Compound & Space group & Functional & Result \\
\hline
LaPd$_{3}$Ga$_{2}$ & P6/mmm & r2SCAN & Bader volume averaged over La sites 22.2 Å3; Bader volume averaged over Pd sites 19.7 Å3; Bader volume averaged over Ga sites 14.2 Å3 \\
Rb5SbO4Cl2 & Amm2 & HSE06 & calculated bandgap 4.6 eV \\